DFT results

compound, symmetry, system, method, result
Sc5SbTe4, I4/m, face: (0 0 1), r2SCAN+rVV10, γ_(001) for the most stable termination 0.56 J/m2
ordered Cd0.75Zn0.25S, "P-43m, cubic", -, r2SCAN+rVV10, γ_(001) for the most stable termination 0.753 J/m2
AlPt7Ca2As3, "I-4m2, tetragonal", face: (0 0 1), DFT-r2SCAN, γ_(001) for the most stable termination 0.63 J/m2; (001) work function for the energetically most favorable termination 4.87 eV
Pt7Sb3, "I4/mmm, tetragonal", face: (0 0 1), DFT-r2SCAN, γ_(001) for the most stable termination 0.14 J/m2; (001) work function for the energetically most favorable termination 4.30 eV
CuZn2InSe4, I-42m, -, DFT-r2SCAN, γ_(001) for the most stable termination 0.53 J/m2
NbZrGe, "I4/mmm, tetragonal", face: (0 0 1), DFT-r2SCAN, γ_(001) for the most stable termination 1.61 J/m2; (001) work function for the energetically most favorable termination 4.54 eV
MgGeP2, "I-42d, tetragonal", face: (0 0 1), DFT-r2SCAN, γ_(001) for the most stable termination 0.779 J/m2
AgZn2InTe4, I-42m, -, r2SCAN+rVV10, γ_(001) for the most stable termination 0.415 J/m2